Computed values

| compound | space group | system | functional | distance from the P atom to its nearest neighbour, Ga (charge +1) [Å] | distance from the P atom to its nearest neighbour, Ga (charge 0) [Å] | distance from the P atom to its nearest neighbour, Ga (charge -1) [Å] |
|---|---|---|---|---|---|---|
| GaAlSb2 | P-4m2 | interstitial P, an ordered alloy | r²SCAN+rVV10 | 2.28 | 2.35 | 2.31 |